Computed values

tetragonal (P4mm) BaTiO3(001) sandwiched between RuO2-terminated SrRuO3(001) electrodes under short-circuit conditions, 17 cation planes thick, ending in BaO, cubic perovskite SrRuO3 strained to fit the film, abrupt single-domain model, with Ca in place of all the outermost cations at its top interface, polarized away from the top interface by PBEsol with a finer k-mesh on r2SCAN+rVV10 geometries (remark: the same calculation in HSE06 missed its lab check; sensitive to spin; a band edge is near the Fermi level in r2SCAN+rVV10, so carriers may spill into the film) → Φ_n (P pointing away from the interface) 0.79 eV, electron injection barrier at the electrode to which the polarization points 0.08 eV, hole injection barrier at the electrode from which the polarization points away 1.01 eV, hole Schottky barrier height with polarization pointing toward the interface 1.72 eV
4H-silicon carbide, vacancy on the carbon sublattice next to carbon-site chlorine (V_C–Cl_C), 4H polytype, charge +2, spin 1/2, on the quasi-cubic site of C and the quasi-cubic site of C, about C1 symmetry, nucleus: Si with 4 C at 1.88 to 1.89 Å, 6.25 Å from the atom with the most spin by r2SCAN on HSE06 geometries → atomic spin population (Voronoi partitioning) 0.014 electrons
polar orthorhombic (Pca21) Hf0.5Zr0.5O2 with Dy on 6.25% of the cation sites and compensating vacancies on 1.56% of the O sites, cell and ions relaxed to zero stress, single Hf15Zr15Dy2O63 SQS cell by HSE06 (remark: not checked against measurements) → average high-frequency dielectric constant ε_∞ 4.49
gaseous WF(NH2)⁺, quartet, cation of: amidofluorotungsten by ωB97X-D3(BJ) → E_ZPE 0.742 eV, ω_min (harmonic) 164 cm^-1, highest ν_harm 3580 cm^-1
the reaction RuCl4* → RuCl3* + Cl* on Ru/Si-terminated CsCl-type RuSi(110) by r2SCAN+rVV10//rev-vdW-DF2 (remark: this method puts whole depositions too far uphill; may be bound too weakly, as this method favours another spin) → reaction energy relative to isolated adsorbed species, without coadsorbate interactions 0.07 eV
silicon, substitutional bismuth (Bi_Si) by DD-RSH-CAM → shortest Bi–Si bond length, q = +1 2.59 Å, bismuth displacement from the lattice site in the +1 charge state 0.05 Å, shortest Bi–Si bond length, q = 0 2.60 Å, bismuth displacement from the lattice site in the 0 charge state 0.05 Å
amorphous HfO2 with 6.7 OH/nm², reaction Hacac → acac* + H* (by O-H scission; Hacac = acetylacetone (enol)), 10 Pa gas pressure, 1.19 nm² cell by transition-state theory on optB88-vdW//r2SCAN+rVV10 (remark: r2SCAN+rVV10 missed its lab check on sticking probabilities; one patch of a glass that a learned potential made; with estimated vibrations) → log10(k/s⁻¹) from the adsorbed state at 250 °C 10.5
Zr4Al3 in P6/mmm, vacancy on the zirconium sublattice (V_Zr) by r2SCAN (remark: not checked against measurements; uses lower magnetic states in which it wasn't relaxed) → activation volume of migration along the c axis -1.9 Å³, ν* (Vineyard), ∥ c 2.1 THz, magnitude of the imaginary frequency at the saddle point along c 1.5 THz
atomic H adsorbed on Al-terminated θ-CuAl2(001) precovered with 4.1 CH3 per nm², 1.46 nm² cell by RPBE//rev-vdW-DF2 (remark: the same calculation in rev-vdW-DF2 missed its lab check on clean surfaces; the surface itself rearranges) → E_form (ref. H2(g)) -0.04 eV, weakening of adsorption relative to the clean surface (positive if weaker) 0.00 eV
O_S point defect in suspended monolayer 1T-ZrS2 by rev-vdW-DF2 (remark: such values missed their lab check) → transition level (2+/0) above E_v -0.64 eV, transition level (2+/0) below E_c 1.77 eV, (+2/0) transition level referenced to vacuum -7.23 eV
dried a-SiO2 slab with a free OH coverage of 1.4 nm⁻² and strained Si exposed at the surface, C atom (bonded to 2 H, C and N; one of 2 alike) of intact adsorbed trimethyl(pyrrolidino)silane, 0.69 nm⁻² coverage by r2SCAN+rVV10 (remark: one small patch, and a learned potential made the glass; the surface is metastable, as it has a lower form) → minimum C–H bond length 1.08 Å, maximum C–H bond length 1.09 Å, interatomic distance between bonded C atoms 1.51 Å, d_C-N 1.52 Å, height z (z = 0 at the top heavy atom of the adsorbate-free surface) 0.6 Å
zinc telluride, tellurium-site oxygen (O_Te), best-case growth conditions for incorporation, μ_O = -2.27 eV and μ_Te = 0 eV with the elemental standard states as zero by r2SCAN+rVV10 with HSE06 band edges (remark: not checked against measurements) → E_form at the VBM (q = 0) 1.84 eV, E_form at the VBM (q = -1) 3.57 eV, E_form at the VBM (q = -2) 5.38 eV, formation energy (E_F = E_g/2) 1.84 eV
the second transition state in the aqueous cleavage of the Si-N bond of SiF3-N(SiH3)2 (a cluster model of silicon nitride) by water (helped by NH4⁺), 3 further explicit waters, etchant at 1 mol/L, associative path; at this point: H transfer by ωB97M-V/SMD//B3LYP-D4 → Wiberg index of the scissile Si–N bond to the leaving group 0.74, IAO charge on the central Si atom 1.97 e, IAO partial charge of the leaving nitrogen atom -1.33 e
dissociation of adsorbed cyclo[CH2CH2CH2CHCH] into cyclo[CH2CH2CHCHCH]* and H* on Al/Co-terminated CoAl(110) by r2SCAN+rVV10//rev-vdW-DF2 (remark: not checked against measurements; the slab's lower magnetic state isn't used) → reaction energy relative to isolated adsorbed species, without coadsorbate interactions -0.18 eV
4H-SiC (P63mc) with a substitutional As concentration of 3.0×10²¹/cm³ (6.25% of Si lattice sites), periodically repeated neutral dopants, k site coordinated by 4 C, r2SCAN lattice constants of the pristine host, site symmetry 3m, no SOC by HSE06 on r2SCAN geometries (remark: this method missed its lab check; another form is close in energy, and other methods may prefer it) → optical (conductivity) effective mass of electrons 0.494 m_e, ħω_p 2.91 eV
monoclinic gallium oxide, vacancy on the gallium sublattice (V_Ga), charge +1, spin 1, on the Ga site with 4 O at a mean 1.84 Å, about C1 symmetry, nucleus: Ga with 6 O at 1.91 to 2.08 Å, 1.99 Å from the atom with the most spin by PBEsol on HSE06 geometries (remark: a lower, rearranged state exists; the state is in doubt) → ⁶⁹Ga quadrupolar coupling constant C_Q 10.3 MHz, atomic spin population (Voronoi partitioning) -0.006 electrons
amorphous Si3N4 with 4.3 NH2 and 4.3 NH per nm², carrying the product of Ru(dmbd)(CO)3 → Ru(dmbd)(CO)2* + CO, reaction Ru(dmbd)(CO)2* + H2 → Ru(dmbd)(CO)2(H2) (which leaves the surface), 1.16 nm² cell, gas at 10 Pa by transition-state theory on ωB97M-V//r2SCAN+rVV10 (remark: not checked against measurements; its edge-sharing tetrahedra may be unusually reactive; one patch of a glass that a learned potential made; the slab has a lower form) → lg(r_net / s⁻¹) per site, competing pathways excluded, T = 150 °C -7.3, lg(r_net / s⁻¹) per site, competing pathways excluded, T = 250 °C -5.0, lg(r_net / s⁻¹) per site, competing pathways excluded, T = 350 °C -3.4, lg(r_net / s⁻¹) per site, competing pathways excluded, T = 450 °C -2.2
Ti at the Σ11 (113)[1-10] symmetric tilt grain boundary in fcc Al, substituting for Al, 2.52 solute atoms per nm² by LAK + Landauer transport (remark: the same calculation in r2SCAN missed its lab check on pure metals' clean boundaries; may not be converged) → increase in resistance-area product over the clean boundary 0.266 fΩ m², RA product 0.626 fΩ m², mean electron reflection probability 46.9 %, areal Landauer conductance 0.7494 ×10¹⁵ S/m²
Ti2Rh in I4/mmm by LAK (remark: not checked against measurements) → total Fermi surface area, summed over both spins 19.9 Å⁻², average Fermi velocity 4.98 ×10⁵ m/s, Fermi-level DOS per atom 0.378 states/(eV atom)
amorphous In-Ga-Zn oxide (In:Ga:Zn = 3:1:1), O atom (bonded to 2 In and 2 Zn; to 2 In and 1 Zn without the defect; 2.79 Å from the defect) at interstitial H (charge -1; as H on metal; nearest metals Zn at 1.7 Å, In at 1.9 Å, Zn at 2.3 Å, In at 2.7 Å and In at 3.3 Å) by r2SCAN (remark: not checked against measurements; a learned potential made the glass; usually not the lowest form at this charge; includes a lasting rearrangement of the glass; without the cell's charged background, about 0.2 eV higher per unit of positive charge; with the core hole its sign may differ) → initial-state O 1s core-level binding energy shift relative to the O average in the defect-free film -0.68 eV, initial-state ΔBE(O 1s) vs. the same atom without the defect -0.26 eV
gas-phase dissociation LaH(vinyl)2⁺ (rearranged) → LaH(vinyl) + C2H3⁺ by ωB97M-V//ωB97X-D3(BJ) (remark: not checked against measurements) → energy change on dissociation at 0 K 6.89 eV
a shorted capacitor of polar (Pca21) Hf0.5Zr0.5O2 (001) between W(110) electrodes, 8 cation planes thick, ordered alloy, bcc W strained to fit the film, abrupt single-domain model, polarization counted from cubic fluorite, with 1/2 O added and 1/2 H added for each outermost cation at its top interface, polarized away from the top interface, planes counted from the interface that the polarization points away from by r2SCAN+rVV10 (remark: not checked against measurements) → average cation Bader charge in cation layer 7 2.66 e, average cation Bader charge in cation layer 8 2.29 e
sinoite (disilicon dinitride oxide), vacancy on the nitrogen sublattice (V_N), charge +1, atom: Si with 1 O at 1.61 Å and 2 N at 1.71 to 1.72 Å, 1.7 Å from the defect by HSE06 ΔSCF on r2SCAN geometries (remark: such values missed their lab check; the frozen core may make Si's shifts 10 to 20% too large) → Si 2p core-electron binding energy shift (ΔCEBE) relative to the pristine lattice 0.81 eV
ZrO2(-111) (monoclinic, hydroxylated, bridging OH at 4.5 nm⁻²), surface Zr atom (bonded to 6 O, and to O of the adsorbate; 1.6 Å below the adsorbate-free surface's top heavy atom) beside intact adsorbed Mo(CO)6, 0.75 nm⁻² coverage by r2SCAN+rVV10 → minimum Zr–O bond length 1.99 Å, maximum Zr–O bond length 2.32 Å, bond length between surface Zr and adsorbate O 2.61 Å